First-principles data

PBEsol on HSE06 geometries run on bixbyite In₂O₃, sulfur on the oxygen site (SO), +1 charge state, S = 1/2, symmetry close to C1 (remark: this charge is never the stable one) finished: total net spin on indium atoms = 0.03 electrons, total net spin on oxygen atoms = 0.58 electrons, total net spin on sulfur atoms = 0.39 electrons